r2SCAN+D3(BJ)-ATM run on Hf3Zr2S6Se4 (P3m1, no. 156), neutral vacancy on the Se sublattice (VSe) (site 3 of 4), 45-atom simulation cell finished: total magnetic moment per cell = 1.957 μB, maximum site-projected spin moment = 0.309 μB
DFT-LDA run on ScVO4 (C2/c), Ag substituting for V, 1 in 4 (remark: doubtful: it includes the strain energy of another functional's geometry) finished: substitution energy E_sub = 11.38 eV
HSE06 hybrid DFT run on Na2AuCoO4(010) surface (Amm2, no. 38), t_film = 9.0 Å (remark: not the ground state) finished: maximum site-projected spin moment = 1.750 μB
TM run on ScIn2N3 (P3m1), neutral In vacancy (site 2 of 2), 24-atom cell finished: theoretical E_gap (HOMO-LUMO) = 0.248 eV
r2SCAN meta-GGA run on IrGa2(10-10) surface (P-62m, no. 189), t_film = 18.4 Å finished: DOS near EF (about ±0.2 eV) = 0.337 states/eV per atom
DFT-LDA run on Zr7As4 (P-1, no. 2), neutral vacancy on the As sublattice (VAs) (site 3 of 4), Zr-rich case, periodic cell with 44 atoms (remark: doubtful: it includes the strain energy of another functional's geometry) finished: defect formation energy = 1.85 eV
rMS-RPBEl run on V3GaO8 (P1, no. 1), Se incorporated on the O sublattice (Se_O) (site 6 of 8), 1 out of 24 (remark: doubtful: the cells may differ in a second way, such as a distortion that only some of them made, so their differences needn't come from the stated change) finished: maximum site-projected spin moment = 1.277 μB
HSE06 hybrid DFT run on In2Al5As7 (Cm), Sn substituting for Al (site 2 of 5), 1 in 15 (remark: doubtful: it includes the strain energy of another functional's geometry) finished: substitution energy E_sub = 2.21 eV